According to rev-vdW-DF2, the band of the S-H stretch of SH bonded to Hf (one mode per cell) at the reacting site after the step O-HfI3* + H2S → O-HfI2(SH)* + HI (earlier: HfI4 binds at O-H and loses I as HI) on α-cristobalite SiO2(101) surface with 4.9 single silanol groups per nm² (1.6 nm² cell) (remark: the product may have lower forms) has a bond length averaged over the stretching bonds of 1.358 Å. At the rev-vdW-DF2 level, the band of the symmetric Mo-O stretch of O bonded to two Hf and Mo (one mode per cell) at the reacting site after the step O-H* + O-MoO2Cl* → (O)2MoO2* + HCl (earlier: MoO2Cl2 binds at O-H and loses Cl as HCl) on HfO2(001) (monoclinic, hydroxylated, 7.6 bridging OH/nm²) (1.1 nm² cell) (remark: the product may have lower forms) shows a bond length averaged over the stretching bonds of 1.962 Å. At the rev-vdW-DF2 level, the band of the symmetric C-H stretch of CH3 bonded to three Ru (3 modes per cell) at the reacting site after the step AlMe2* → AlMe* + Me* (earlier: AlMe3 monomer dissociates at its bond to Me) on bare Ru(0001) surface (1.0 nm² cell) (remark: one Me had left the Al atom beforehand, which the equation doesn't show; the product may have lower forms) shows a bond length averaged over the stretching bonds of 1.126 Å. According to rev-vdW-DF2, the band of the Ru-N stretch of NH bonded to Ru and Si (mixed with the skeletal bend at Si bonded to four N; one mode per cell) at the reacting site after the step N-H* + Ru(EtCp)(dmpd) → N-Ru(EtCp)* + Hdmpd (dmpd = 2,4-dimethylpentadienyl) on β-phase Si3N4 (0001) surface with areal densities of 6.0 NH2/nm² and 6.0 NH/nm² (1.5 nm² cell) (remark: the product may have lower forms) has a bond length averaged over the stretching bonds of 1.938 Å. According to PBEsol, the band of the C-H stretch of CH3 bonded to Mo and Si (the 2nd highest in wavenumber of 3 such; one mode per cell) at the reacting site after the step SiHMe3 → SiMe3* + H* on bare Mo(110) surface (1.1 nm² cell) (remark: the product may have lower forms) has a bond length averaged over the stretching bonds of 1.148 Å. At the PBEsol level, the band of the antisymmetric N-C stretch of CH2 bonded to C and N (mixed with the rock of CH3 bonded to C; one mode per cell) at the reacting site before the step O-SiH2(NEt2)* + H2O → O-SiH2(OH)* + HNEt2 (earlier: SiH2(NEt2)2 binds at O-H and loses NEt2 as HNEt2) on amorphous InGaZnO4 with a surface OH density of 6.9 nm⁻² (1.2 nm² cell) (remark: one small patch, and a learned potential made the glass) shows a bond length averaged over the stretching bonds of 1.470 Å.